First-principles data

LiSe in P63/mmc by PBEsol → volume per atom 18.7 Å^3/atom
yttrium arsenide Y3As2 in #166 by MACE-MPA-0 (machine-learned potential) → elastic stiffness constant C44 21.02 GPa, polycrystalline Poisson's ratio ν (Hill average) 0.298, longitudinal acoustic velocity (polycrystalline average) 4.350 km s⁻¹, transverse wave speed c_T in a polycrystalline solid 2.333 km s⁻¹, Debye temperature Θ_D from the average sound velocity 255.6 K